| Formula | Symmetry | System | Theory | Remark | Change in the rigid work of separation per Au atom (from the pure crystal's) [eV] | Peak traction (in rigid separation) [GPa] | Relative change in the peak traction (from the pure crystal's) [%] |
|---|---|---|---|---|---|---|---|
| Mo | Im-3m | cleavage through a sheet of Au on Mo sites in the (100) plane, 2.52 Au per nm² or 1 per 4 primitive cells of the plane, neutral cell, cut between atomic planes 1.58 Å apart | DFT (r2SCAN) | not checked against measurements; r2SCAN probably overstates the clean faces' magnetism | -2.89 | 36.8 | -14.3 |